Calculated properties

We ran phonons alone in PBEsol, at 300 K on cubic Pd1 Ru1 Zr2 (space group Fm-3m) and found that its electron mean free path at 300 K is 3.1 nm.
We ran DFT-PBEsol on Ac2Hg2InGa5 (space group P-4m2) and found that its theoretical density is 9.61 g/cm^3 and its D(E_F) is 0.20 per eV per atom.
We ran DFT (r2SCAN) on BaRe2O8 (space group R-3) and found that its ΔE_f is -2.2 eV/atom.
When orthorhombic zinc fluoroberyllate (space group Cmcm) is calculated with hybrid DFT (HSE06), the calculated bandgap is 7.6 eV.
We ran DFT-PBEsol on tetragonal Ba1 F1 Nb4 O5 (space group P4/mmm) and found that its ΔE_f is -2.5 eV/atom.
In experiments on ZnSe (F-43m), the band gap is 2.8 eV (0 K). We ran hybrid DFT (HSE06) on zinc blende ZnSe and found that its calculated bandgap is 2.5 eV.
We ran r2SCAN+rVV10 on CaBiI (space group C2/m) and found that its ΔE_f is -1.1 eV/atom.
When monoclinic Nb5 Pb1 Se8 (space group C2/m) is calculated with DFT (r2SCAN), the calculated bandgap is 0.0 eV.
When rhombohedral barium carbodiimide (space group R-3m) is calculated with r2SCAN, averaged at 300 K, the mean hole effective mass m_h* is 1.346 m₀.
We ran DFT-PBEsol on cubic H1 N3 Zr4 (space group Pm-3m) and found that its logarithmic average phonon frequency ω_log is 30.1 meV, its clean-limit London penetration depth is 56 nm, its ξ_clean is 48 nm, its superconducting gap anisotropy on the Fermi surface is 31 % and its λ⟨ω²⟩ is 1220 meV².
We ran r2SCAN+U on Li2CoF5 (space group C2/m) and found that its mean atomic volume is 11 Å³/atom.
When monoclinic Fe1 Li4 Sb2 (space group Cm) is calculated with DFT (r2SCAN), the theoretical density is 4.09 g/cm^3, the decomposition energy ΔE_d (compound minus competing phases) is 75 meV per atom and the cohesive energy E_c is 2.79 eV/atom.